{"compound": "C12H14N2O2S4", "space_group": "P21/c", "method": "r2SCAN+rVV10", "electron effective mass me* along the c direction [m₀]": 0.87, "electron effective mass along the b axis [m₀]": 4.0}
{"compound": "C₆H₈Br₂Cl₄N₄Pd", "space_group": "C2/c, #15", "method": "r2SCAN+rVV10", "electron effective mass along the b axis [m₀]": 1.1}
{"compound": "Ba₂Ni₃F₁₀", "space_group": "C2/m, #12", "method": "r2SCAN+U", "electron effective mass along the b axis [m₀]": 6.0, "me* at 25° from [101] [m₀]": 30, "me* at 22° from [10−1] [m₀]": 47}
{"compound": "Ba₂GaAsTe₅", "space_group": "Pnma, #62", "method": "r2SCAN+rVV10", "electron effective mass along the b axis [m₀]": 0.27, "electron effective mass along the a axis [m₀]": 0.36, "electron effective mass me* along the c direction [m₀]": 0.69}
{"compound": "LiInMo₃O₈", "space_group": "P3m1, #156", "method": "r2SCAN+U", "in-plane (ab) electron effective mass [m₀]": 4.2, "electron effective mass me* along the c direction [m₀]": 7.2}
{"compound": "BaGeO₂S", "space_group": "Cmcm, #63", "method": "r2SCAN", "electron effective mass me* along the c direction [m₀]": 0.32, "electron effective mass along the b axis [m₀]": 0.48, "electron effective mass along the a axis [m₀]": 1.0}
{"compound": "Cs2BaBe2F8", "space_group": "R-3m", "method": "r2SCAN", "in-plane (ab) electron effective mass [m₀]": 0.48, "electron effective mass me* along the c direction [m₀]": 0.61}
{"compound": "SrGe(PO4)2", "space_group": "C2/c", "method": "r2SCAN", "electron effective mass along the b axis [m₀]": 0.49, "me* at 32° from the (100) plane normal [m₀]": 0.77, "effective electron mass at 32° to the c direction [m₀]": 0.89}
{"compound": "Na₂AlVF₇", "space_group": "Imma, #74", "method": "r2SCAN+U", "electron effective mass along the b axis [m₀]": 0.59, "electron effective mass me* along the c direction [m₀]": 0.60, "electron effective mass along the a axis [m₀]": 0.61}
{"compound": "tin niobate", "space_group": "R3m, #160", "method": "r2SCAN", "in-plane (ab) electron effective mass [m₀]": 4.7}
{"compound": "LiInP₂Se₆", "space_group": "C2, #5", "method": "r2SCAN+rVV10", "me* at 7° from the (100) plane normal [m₀]": 0.21, "electron effective mass along the b axis [m₀]": 0.23, "effective electron mass at 7° to the c direction [m₀]": 0.68}
{"compound": "C₁₈H₁₈Br₂N₂O₂", "space_group": "P-1, #2", "method": "r2SCAN+rVV10", "electron effective mass me* at 4° from a [m₀]": 1.3, "electron effective mass me* at 12° from the (001) normal [m₀]": 7.2, "effective electron mass along a direction 12° from [010] [m₀]": 9.7}